Calculated properties

When Pb4Te3S (Pm-3m) is calculated with DFT (r2SCAN) (remark: doubtful: the cell and its end members may not have kept one structure), the ΔE_mix vs. Fm-3m PbTe and Fm-3m PbS is 60.75 meV/atom.